[LAK on r2SCAN geometries] amorphous Ga-Zn oxide (Ga:Zn = 2:1), Ga atom (bonded to 4 O at 1.82 to 1.88 Å), defect-free, quenched sample 5 (remark: such values missed their lab check; a learned potential made the glass): C_Q(⁷¹Ga) = -23.3 MHz
[r²SCAN] a-Ga-Zn-O (cation ratio Ga:Zn = 5:1), Ga atom (bonded to 4 O; 3.56 Å from the defect) at interstitial H (charge -1; as a hydroxyl; nearest metals Ga at 2.4 Å, Ga at 2.6 Å, Ga at 2.7 Å, Zn at 3.0 Å and Ga at 3.2 Å) (remark: such values missed their lab check; a learned potential made the glass; metals trap two of the electrons; the sign means little, as η is near 1): C_Q(⁷¹Ga) = -7.2 MHz, electric field gradient asymmetry parameter = 0.91
[HSE06 on r2SCAN geometries] amorphous Ga2O3 (a-Ga2O3), Ga atom (bonded to 4 O; 2.43 Å from the defect) at interstitial H (charge +1; as a hydroxyl; nearest metals Ga at 2.4 Å, Ga at 2.5 Å, Ga at 3.0 Å, Ga at 3.1 Å and Ga at 3.2 Å) (remark: such values missed their lab check; a learned potential made the glass; the sign means little, as η is near 1): C_Q(⁷¹Ga) = -17.7 MHz
[HSE06 on r2SCAN geometries] amorphous phase of In-Ga-Zn-O with 1:4:1 cation stoichiometry, Ga atom (bonded to 4 O; 3.59 Å from the defect) at interstitial H (charge -1; as H on metal; nearest metals Ga at 1.5 Å, Ga at 2.6 Å, Ga at 2.6 Å, In at 2.9 Å and Zn at 3.2 Å) (remark: such values missed their lab check; a learned potential made the glass; usually not the lowest form at this charge; includes a lasting rearrangement of the glass): C_Q(⁷¹Ga) = 16.8 MHz
[HSE06 on r2SCAN geometries] amorphous In-Ga oxide (In:Ga = 2:1), Ga atom (bonded to 5 O; 2.98 Å from the defect) at interstitial H (charge -1; as H on metal; nearest metals Ga at 1.6 Å, In at 2.1 Å, Ga at 3.0 Å, Ga at 3.1 Å and Ga at 3.4 Å) (remark: such values missed their lab check; a learned potential made the glass; usually not the lowest form at this charge): C_Q(⁷¹Ga) = 11.5 MHz
[r²SCAN] a-In-Ga-O (cation ratio In:Ga = 1:5), Ga atom (bonded to 4 O and 1 H; to 4 O without the defect; 1.80 Å from the defect) at an O vacancy with two H 4.0 and 5.8 Å away (charge +2; as one H on metal and a hydroxyl; the missing O was bonded to 3 Ga; the metals nearest to the vacant site are Ga at 2.1 Å, Ga at 2.2 Å, Ga at 2.6 Å, Ga at 2.8 Å and Ga at 3.0 Å) (remark: such values missed their lab check; a learned potential made the glass; includes a lasting rearrangement of the glass): C_Q(⁷¹Ga) = -16.9 MHz, electric field gradient asymmetry parameter = 0.87
[LAK on r2SCAN geometries] amorphous phase of In-Ga-Zn-O with 2:3:1 cation stoichiometry, Ga atom (bonded to 4 O at 1.84 to 1.90 Å) (the higher in coupling of 2 such), sample 6, generated by quenching, no defect introduced (remark: such values missed their lab check; a learned potential made the glass): C_Q(⁷¹Ga) = 14.0 MHz
[r2SCAN with semicore states] amorphous In-Ga oxide (In:Ga = 1:2), Ga atom (bonded to 5 O at 1.86 to 2.07 Å), defect-free, quenched sample 4 (remark: such values missed their lab check; a learned potential made the glass; the sign means little, as η is near 1): C_Q(⁷¹Ga) = -28.6 MHz
[LAK on r2SCAN geometries] amorphous phase of In-Ga-Zn-O with 3:2:1 cation stoichiometry, Ga atom (bonded to 5 O; 3.97 Å from the defect) at interstitial H (charge +1; as a hydroxyl; nearest metals Ga at 2.4 Å, In at 2.5 Å, In at 2.8 Å, In at 2.9 Å and In at 3.0 Å) (remark: such values missed their lab check; a learned potential made the glass): C_Q(⁷¹Ga) = 15.9 MHz
[LAK on r2SCAN geometries] a-Ga-Zn-O (cation ratio Ga:Zn = 1:1), Ga atom (bonded to 4 O and 1 H; to 4 O without the defect; 1.77 Å from the defect) at interstitial H (charge -1; as H on metal; nearest metals Zn at 1.6 Å, Ga at 1.8 Å, Zn at 2.4 Å, Ga at 3.0 Å and Zn at 3.1 Å) (remark: such values missed their lab check; a learned potential made the glass; usually not the lowest form at this charge): C_Q(⁷¹Ga) = 8.9 MHz
[r²SCAN] a-In-Ga-O (cation ratio In:Ga = 1:1), Ga atom (bonded to 5 O; 4.00 Å from the defect) at an O vacancy (charge 0; the missing O was bonded to 1 In and 2 Ga; nearest metals In at 1.3 Å, Ga at 1.6 Å, In at 3.5 Å, Ga at 3.5 Å and Ga at 3.5 Å) (remark: such values missed their lab check; a learned potential made the glass; includes a lasting rearrangement of the glass): C_Q(⁷¹Ga) = -14.9 MHz, electric field gradient asymmetry parameter = 0.85
[LAK on r2SCAN geometries] a-Ga-Zn-O (cation ratio Ga:Zn = 1:2), Ga atom (bonded to 4 O; 2.60 Å from the defect) at an O vacancy (charge +2; the missing O was bonded to 2 Ga and 2 Zn; nearest metals Zn at 2.1 Å, Ga at 2.5 Å, Ga at 2.6 Å, Ga at 2.6 Å and Zn at 2.7 Å) (remark: such values missed their lab check; a learned potential made the glass): C_Q(⁷¹Ga) = 12.1 MHz
[LAK on r2SCAN geometries] amorphous phase of In-Ga-Zn-O with 1:2:1 cation stoichiometry, Ga atom (bonded to 4 O; 2.88 Å from the defect) at an O vacancy holding one H (charge +1; as H on metal; the missing O was bonded to 2 Ga and 1 Zn; nearest metals Ga at 1.7 Å, Zn at 2.2 Å, Ga at 2.9 Å, Ga at 3.0 Å and Zn at 3.3 Å) (remark: such values missed their lab check; a learned potential made the glass; includes a lasting rearrangement of the glass): C_Q(⁷¹Ga) = -15.7 MHz
[LAK on r2SCAN geometries] amorphous phase of In-Ga-Zn-O with 2:1:1 cation stoichiometry, Ga atom (bonded to 5 O; 2.54 Å from the defect) at interstitial H (charge -1; as a hydroxyl; nearest metals In at 2.4 Å, Ga at 2.5 Å, In at 2.8 Å, In at 2.8 Å and In at 3.2 Å) (remark: such values missed their lab check; a learned potential made the glass; it may ionize in a larger cell; metals trap two of the electrons, and in HSE06 such forms are almost never as stable as charge +1; includes a lasting rearrangement of the glass): C_Q(⁷¹Ga) = -22.2 MHz